DFT results

[CCSD(T)//PBE0-D3(BJ)] gas-phase reaction As(NH2)3 → As(NH2)2 + NH2 (remark: not checked against measurements): bond dissociation enthalpy (BDE) at 298 K = 294.2 kJ mol⁻¹